Task: estimate the LAK on r2SCAN geometries result for a Zn atom (bonded to 4 O; 2.46 Å from the defect) at an O vacancy holding one H (charge +1; as H on metal; the missing O was bonded to 1 In and 3 Zn; nearest metals Zn at 1.7 Å, In at 2.2 Å, Zn at 2.4 Å, Zn at 2.5 Å and In at 3.3 Å) in amorphous In-Zn-O with In:Zn = 1:1 (remark: such values missed their lab check; a learned potential made the glass).
Answer: nuclear quadrupole coupling constant C_Q of ⁶⁷Zn 29.7 MHz

Q: What does HSE06 on r2SCAN geometries give for a Zn atom (bonded to 4 O; 3.00 Å from the defect) at an O vacancy (charge 0; the missing O was bonded to 1 In and 2 Zn; nearest metals Zn at 1.6 Å, Zn at 1.7 Å, In at 1.9 Å, Zn at 3.0 Å and Zn at 3.0 Å) in a-In–Ga–Zn–O with cation ratio In:Ga:Zn = 1:3:6 (remark: such values missed their lab check; a learned potential made the glass)?
A: The nuclear quadrupole coupling constant C_Q of ⁶⁷Zn is -17.0 MHz.